[DFT (r2SCAN)] Cs3Mg2F7 (I4/mmm): modulus of rigidity (G) = 23 GPa, Young's modulus E = 60 GPa
[r2SCAN+rVV10] SiSeS (P21/c): ΔEf = -0.62 eV per atom
[DFT (r2SCAN)] copper palladium sulfide (CuPdS2) (Pmna), (211) surface: WF = 5.44 eV
[DFT (r2SCAN)] LaRhIn intermetallic (P-62m): modulus of rigidity (G) = 25 GPa, Young's modulus E = 70 GPa
[r2SCAN+rVV10] AsCdP (C2), (130) surface: surface formation energy = 0.72 J/m²
[r2SCAN+rVV10] ClHo3O4 (Cmcm): modulus of rigidity (G) = 33 GPa, Young's modulus E = 92 GPa
[r2SCAN+rVV10] ZrTaP (Pnma), (210) surface: surface formation energy = 2.32 J/m²
[DFT (r2SCAN)] Sc3Ir4In intermetallic (R-3m): theoretical bandgap = 0.00 eV
[DFT (r2SCAN)] Zr3Tc2Zn (P4/mmm): ΔEf = -0.42 eV per atom
[DFT (r2SCAN)] lead yttrium nitride (PbY4N3) (P6_3/mmc): K0 = 122 GPa
[r2SCAN+DMFT at 600 K with a fixed double counting, paramagnetic] tantalum germanide (Ta5Ge3) (I4/mcm): DMFT bandgap Eg in the PM phase = 0.0 eV, DMFT mass enhancement = 1.06, DMFT Sommerfeld coefficient per mole of formula units = 7.3 mJ/(mol K²), maximum root-mean-square z component of the instantaneous local moment in DMFT = 1.66 μ_B, maximum single-axis long-lived local moment of the paramagnetic phase from DMFT = 0.04 μ_B [observed: band gap = 0 eV (α, metallic, no gap)]
[G₀W₀@HSE06] spinel MnO4Rh2: smallest same-spin direct gap from G0W0 on top of HSE06 = 3.18 eV, CBM spin splitting ΔE_CBM (G₀W₀/HSE06) = 0.00 eV, HSE06+G0W0 band gap = 3.18 eV, valence band edge spin splitting (HSE06+G0W0) = 0.00 eV
[DFT (r2SCAN)] NdFe6Ga6 intermetallic (Immm), (001) surface: surface formation energy = 1.55 J/m²
[DFT (r2SCAN)] Fe7Zn intermetallic (P4/mmm): theoretical bandgap = 0.00 eV
[DFT (r2SCAN)] Mn3Fe2 intermetallic (R-3m): ρ_calc = 6.80 g cm⁻³, signed distance to the hull of all other phases (positive above) = 157 meV per atom, cohesion energy = 3.65 eV per atom, electronic density of states at the Fermi level N(EF) = 0.74 per eV per atom
[r2SCAN+rVV10] CsGe3As3 (Pnma): ρ_calc = 5.02 g cm⁻³, signed distance to the hull of all other phases (positive above) = -17 meV per atom, cohesion energy = 3.44 eV per atom
[the RPA on formation and cohesion (on r2SCAN's orbitals)] MgSnP2 (I-42d) (remark: from white Sn): E_f (RPA) = -0.45 eV per atom
[AMSET (on r2SCAN's bands)] magnesium zinc phosphide (Mg2ZnP2) (P3m1): μn in the cell = 124.0 cm2/V·s, μp in the cell = 42.1 cm2/V·s
[DFT (r2SCAN)] zirconium tungsten nitride (ZrWN2) (P4/mmm), (102) surface: surface formation energy = 0.75 J/m²
[DFT (r2SCAN)] Y6Ni2Rh intermetallic (Immm): cell volume per atom = 23.9 Å³ per atom
[G₀W₀@r2SCAN (with r2SCAN's spin-orbit coupling added)] mercury cadmium oxide (HgCdO2) (C2/m): theoretical minimum direct band gap (G0W0+SOC) = 2.06 eV, theoretical difference between the direct and fundamental band gaps (G0W0+SOC) = 0.03 eV
[DFT (PBEsol)] TiV5 intermetallic (C2/m), (11-1) surface: WF = 3.99 eV
[DFT (r2SCAN)] Sc3Au5 intermetallic (P4/mmm): total magnetic moment per atom = 0.00 Bohr magnetons per atom
[r2SCAN+rVV10] C13H7NF4 (P-1), (112) surface: surface formation energy = 0.12 J/m²